Calculated properties

crystal & case & theory & remark & log10(θ) at adsorption-desorption equilibrium for the intact molecule, 250 °C, reactions ignored \\
\hline
clean (0001) surface of ruthenium & RuO4 adsorbed on a full inhibitor layer of aniline (bound by aniline → C6H6N* + ½ H2; 1.9 per nm²), surface cell area 1.57 nm², p = 10 Pa & transition-state theory on rev-vdW-DF2//r2SCAN+rVV10 & not checked against measurements; with estimated vibrations & 0.0 \\
α-cristobalite SiO$_{2}$(101) slab with 4.9 Si-H terminations per nm² of surface & MoOCl4 adsorbed, surface cell area 1.63 nm², p = 10 Pa & transition-state theory on HSE06-D3(BJ)//r2SCAN+rVV10 & not checked against measurements & -7.0 \\
clean (110) surface of tungsten & tetrakis(dimethylamido)hafnium adsorbed on a full inhibitor layer of CF3COOH (bound by CF3COOH → C2OF3* + O* + ½ H2; 3.4 per nm²), less one molecule per cell,, surface cell area 1.48 nm², p = 10 Pa & transition-state theory on rev-vdW-DF2//r2SCAN+rVV10 & not checked against measurements; the adsorbed precursor is ionized, so this holds only at about one per cell; with estimated vibrations & -3.9 \\
clean (111) surface of copper & H2O adsorbed on a full inhibitor layer of pyridine (bound by pyridine → C5H4N* + ½ H2; 4.7 per nm²), surface cell area 1.48 nm², p = 10 Pa & transition-state theory on optB88-vdW//r2SCAN+rVV10 & r2SCAN+rVV10 missed its lab check on layers' densities and losses & -8.1 \\
a-Si$_{3}$N$_{4}$ surface bearing 4.3 NH$_{2}$ groups and 4.3 NH groups per nm² & tetrakis(dimethylamido)hafnium adsorbed on a full inhibitor layer of CF3COOH (bound by CF3COOH + NH2* → C2O2F3* + NH3; 3.4 per nm²), surface cell area 1.16 nm², p = 10 Pa & transition-state theory on ωB97M-V//r2SCAN+rVV10 & not checked against measurements; one patch of a glass that a learned potential made; the slab has a lower form; with estimated vibrations & -7.5 \\
amorphous Al$_{2}$O$_{3}$ with 7.2 OH/nm² & bis(ethylcyclopentadienyl)ruthenium adsorbed on a full inhibitor layer of bis(dimethylamino)dimethylsilane (bound by SiMe2(NMe2)2 + H* → SiC4H12N* + C2H7N; 1.8 per nm²), surface cell area 1.11 nm², p = 10 Pa & transition-state theory on ωB97M-V//r2SCAN+rVV10 & not checked against measurements; one patch of a glass that a learned potential made; the slab has a lower form; with estimated vibrations & -7.4 \\
clean (110) surface of molybdenum & triethylaluminium adsorbed on a full inhibitor layer of aniline (bound by aniline → C6H6N* + ½ H2; 2.6 per nm²), surface cell area 1.54 nm², p = 10 Pa & transition-state theory on r2SCAN+rVV10 & not checked against measurements; with estimated vibrations & -4.1 \\